Simulation summary

CeVOSe2 (C2/m)
functional: r2SCAN
n(Ce 5d) per atom summed over filled states: 1.4
DOS-weighted average of E − E_F over occupied Ce 5d states: -4.13 eV
n(Ce 4f) per atom summed over filled states: 1.1
DOS-weighted average of E − E_F over occupied Ce 4f states: -0.80 eV
n(V 3d) per atom summed over filled states: 3.5
DOS-weighted average of E − E_F over occupied V 3d states: -1.61 eV

Na2MgMnCl6 (R3, No. 146)
functional: r2SCAN+U
n(Mn 3d) per atom summed over filled states: 5.2
mean energy of the filled manganese 3d states measured from the valence band edge: -2.45 eV
n(Cl 3p) per atom summed over filled states: 5.7
mean energy of the filled chlorine 3p states measured from the valence band edge: -1.74 eV